DFT results

We ran r²SCAN+rVV10//rev-vdW-DF2 on the reaction Hf(CH3O)(MeCp)2(CH3)* + H* → Hf(CH3O)(MeCp)(CH3)* + MeCpH* on Si-terminated HfSi(210) (axes b < c < a) (MeCpH: 1-methylcyclopentadiene) (remark: this method puts whole depositions too far uphill) and found that its energy of reaction with all species adsorbed separately is -0.51 eV.

When a single Rh adatom at a close-packed step of V(110) is calculated with transition-state theory on PBEsol (remark: the same calculation in r2SCAN+rVV10 missed its lab check on barriers; the adatom is metastable, as it's lower once it enters or rearranges the surface), the terrace hopping rate per path at 25 °C is 2.3e+06 s⁻¹, the terrace hopping rate per path at 100 °C is 3.4e+07 s⁻¹, the terrace hopping rate per path at 250 °C is 7.6e+08 s⁻¹ and the terrace hopping rate per path at 400 °C is 4.3e+09 s⁻¹.

We ran ωB97X-D3(BJ) on gas-phase ligand exchange between WOF4 and SiH2I2 to form WOF3I and SiH2FI and found that its distance between the newly bonded W and I atoms in the first product is 2.61 Å, its Mayer bond order of the new W-I bond in the first product is 1.15, its net atomic charge of W in the first product by Hirshfeld partitioning is 0.86 e, its new Si–F bond length in the second product is 1.60 Å, its MBO(Si–F) for the new bond in the second product is 1.11 and its q_Hirshfeld(Si) in product 2 is 0.39 e.

We ran DFT (r2SCAN) on the In primary knock-on atom (PKA) in ordered In0.5Ga0.5As (CuAu-ordered zinc blende, PKA bonded to 4 As, 144-atom supercell, 0 K, recoil ≈3° off [100], 56° from the nearest bond direction, impact parameter 1.9 Å to the As atom 4.5 Å ahead, single trajectory at E_PKA = 18.8 eV) (remark: not checked against measurements) and found that its stored energy of the relaxed damage is 5.25 eV.

We ran HSE06 on r²SCAN geometries on an O atom (bonded to 1 Ga and 3 Zn; 2.82 Å from the defect) at an O vacancy (charge 0; the missing O was bonded to 2 Ga and 1 Zn; nearest metals Zn at 1.5 Å, Ga at 1.6 Å, Ga at 2.5 Å, Zn at 3.0 Å and Ga at 3.3 Å) in amorphous gallium zinc oxide with an atomic Ga:Zn ratio of 1:1 (remark: such values missed their lab check; a learned potential made the glass; the sign means little, as η is near 1) and found that its oxygen-17 quadrupolar coupling C_Q is 1.32 MHz.

When the reaction H2* → 2 H* on Ni/Si-terminated NiSi(111) precovered with 1.9 (EtCp) per nm² (1.54 nm² cell) is calculated with r²SCAN+rVV10//rev-vdW-DF2 (remark: not checked against measurements), the energy of reaction with all species adsorbed separately is -1.38 eV.

We ran DFT (r2SCAN) on Pd in an interstitial position (Pd_i) in ferroelectric LiNbO3 (remark: the guest may have taken a host atom's site) and found that its distance between Pd and its nearest neighbor O in the +4 charge state is 1.98 Å, its distance between Pd and its nearest neighbor O in the +3 charge state is 2.03 Å, its distance between Pd and its nearest neighbor O in the +2 charge state is 2.15 Å and its distance between Pd and its nearest neighbor O in the 0 charge state is 2.03 Å.

When an O atom (bonded to 1 Ga and 2 Zn at 1.79 to 1.97 Å) in amorphous mixed oxide of indium, gallium and zinc in the atomic proportions 5:1:6 (defect-free, melt-quenched sample 6) is calculated with LAK on r²SCAN geometries (remark: such values missed their lab check; a learned potential made the glass), the oxygen-17 quadrupolar coupling C_Q is 4.05 MHz.

We ran r²SCAN+rVV10//rev-vdW-DF2 on AlCl3 at Al-terminated ZrAl3(110) (D0₂₃ phase) (remark: the same calculation in rev-vdW-DF2 missed its lab check on binding energies) and found that its ΔG_ads (harmonic approximation, 200 °C, 10 Pa) is -1.05 eV, its ΔG_ads (harmonic approximation, 300 °C, 10 Pa) is -0.80 eV and its ΔG_ads (harmonic approximation, 400 °C, 10 Pa) is -0.56 eV.

We ran ωB97M-V/SMD//B3LYP-D4 on the attack of aqueous F⁻, accompanied by NH4⁺, that breaks the Si–Si bond of the Si cluster model SiF3-SiH3 (3 additional explicit water molecules, 1 M preassociated etchant, associative pathway) (remark: this method missed its lab check) and found that its relative electronic energy of the pre-reactive complex (separated reactants set to zero) is -32.5 kJ mol⁻¹, its electronic energy of adduct IM1 with respect to the separated reactants is -87.4 kJ mol⁻¹, its electronic energy of the second transition state (formation of the Si–O bond) with respect to the isolated reactants is -72.4 kJ mol⁻¹, its electronic energy of the second intermediate (adduct) relative to the isolated reactants is -78.5 kJ mol⁻¹, its electronic energy of the third transition state relative to the separated reactants (Si-Si breaks) is -9.1 kJ/mol and its electronic energy of the third intermediate relative to the separated reactants, with the bond broken and a new group on the center is -16.5 kJ mol⁻¹.

When an ordered monolayer of the alcohol C12H26O (R-OH → RO* + ½ H2, R = dodecyl) on pristine (111) facet of Al (2-molecule cell, 4.15 molecules/nm²) is calculated with rev-vdW-DF2 (remark: not checked against measurements), the substrate workfunction (WF) before SAM deposition is 4.23 eV.

We ran harmonic transition-state theory on optB88-vdW//rev-vdW-DF2 on the reaction Ni(CH3CH(CH2)CH3)Cl* → Ni(CH3C(CH2)CH3)Cl* + H* on Al-terminated NiAl(100) (remark: the same calculation in rev-vdW-DF2 missed its lab check on barriers; the barrier may be too low, as DFT didn't follow the whole path) and found that its log10(kf/s⁻¹) at 200 °C is 9.2, its log10(kf/s⁻¹) at 300 °C is 9.9 and its log10(kf/s⁻¹) at 400 °C is 10.4.